DFT results

* B2 TiCu in Pm-3m, started as P4/mmm: PBEsol total magnetic moment per atom 0.0 μB/atom
* PdCo3 in P-6m2, No. 187: PBE total magnetic moment per atom 1.4 μB/atom
* VBaN2O8 in C2/m, No. 12: PBE+U total magnetic moment per atom 0.1 μB/atom
* TaFeP2I2 in P-6m2, No. 187, +1.6% biaxial strain in the (0001) plane, other dimensions held: vdW-DF-cx total magnetic moment per atom 0.2 μB/atom
* Lu4MnGe8 in Pmm2: PBE total magnetic moment per atom 0.2 μB/atom
* Co3RuLi4O8 in R-3m, No. 166: PBE+U total magnetic moment per atom 0.7 μB/atom
* ordered Cr2S1.5Se1.5 in R3, No. 146, +1.6% uniaxial strain along [0001]: PBE total magnetic moment per atom 0.0 μB/atom
* CuFe5Se6 in R-3, No. 148: PBE total magnetic moment per atom 0.8 μB/atom
* Fe4Co in Fmmm, -1.5% uniaxial strain along [100]: PBEsol total magnetic moment per atom 2.2 μB/atom
* B2 CdGd: PBEsol total magnetic moment per atom 3.8 μB/atom
* CrCo2Al in Fm-3m, +0.5% biaxial strain in the (111) plane: LDA total magnetic moment per atom 0.7 μB/atom; vs measured: unstrained CrCo2Al (Fm-3m): saturation moment per atom 0.388 μB (ground state)
* Sn2VS6 in P-3m1, No. 164: HSE03 total magnetic moment per atom 0.1 μB/atom
* V2CdP2O10 in Fdd2, No. 43: r2SCAN total magnetic moment per atom 0.1 μB/atom
* Cu3NiCo2 in P-3m1, No. 164, on the lattice of Pt2NiCu3: PBE total magnetic moment per atom 0.7 μB/atom
* MnSO4 in Cmcm, No. 63, +2.4% uniaxial strain along [010], other dimensions held: PBE total magnetic moment per atom 0.8 μB/atom
* CsGaRe2O6 in P4/mmm, -3% biaxial strain in the (001) plane: PBEsol total magnetic moment per atom 0.1 μB/atom
* LiCu3Mn2F12 in Cmmm: PBE+U total magnetic moment per atom 0.3 μB/atom
* Co2Fe3Mn3 in P-4m2, No. 115: LDA total magnetic moment per atom 1.8 μB/atom
* RhCo4Ni in P3m1, +1.5% uniaxial strain along [1-100]: PBEsol total magnetic moment per atom 1.3 μB/atom
* SnRuSr2O6 in C2/m, No. 12: LDA total magnetic moment per atom 0.2 μB/atom
* Co3Mo in P-6m2, No. 187: r2SCAN total magnetic moment per atom 1.2 μB/atom
* Sn2FeRe5 in Amm2, No. 38, at 15 GPa: PBEsol total magnetic moment per atom 0.2 μB/atom
* VTi3O8 in C222, No. 21: PBEsol total magnetic moment per atom 0.1 μB/atom
* Fe2Pt3Ni3 in Pmm2, +1.6% biaxial strain in the (001) plane: PBEsol total magnetic moment per atom 1.2 μB/atom
* Fe2BiLaO6 in R32, No. 155, at 5 GPa: SCAN total magnetic moment per atom 0.8 μB/atom
* NiPtFe2 in P3m1, No. 156, on the lattice of Ru2PtNi: PBEsol total magnetic moment per atom 1.6 μB/atom
* La2RuAlO6 in P4/mmm, at 6 GPa: rev-vdW-DF2 total magnetic moment per atom 0.0 μB/atom
* FeRuBi2O6 in R3, No. 146, +3.6% uniaxial strain along [0001]: PBE total magnetic moment per atom 0.5 μB/atom
* VSSe in P3m1, No. 156, on the lattice of NbSSe: PBE+D3(BJ) total magnetic moment per atom 0.3 μB/atom
* AlCo2Mo in Fm-3m, No. 225, +3% uniaxial strain along [001], other dimensions held: PBE total magnetic moment per atom 0.7 μB/atom
* Li4SbNi3O8 in R-3m, No. 166: PBE+U total magnetic moment per atom 0.3 μB/atom
* NdMn2Si2 in I4/mmm, +1.5% uniaxial strain along [110]: PBEsol total magnetic moment per atom 1.3 μB/atom; vs measured: unstrained NdMn2Si2 (ThCr2Si2 type, I4/mmm): saturation moment per atom 1.03 μB (powder, 4.2 K, at 20 kOe, Faraday method)